{"formula": "CuGaP2S6 monolayer isostructural with monolayer CuInP2S6", "case": "uniform polarization reversal at fixed lattice", "xc": "r2SCAN meta-GGA", "remark": "not checked against measurements", "switching barrier [meV per 10-atom cell]": 272.52}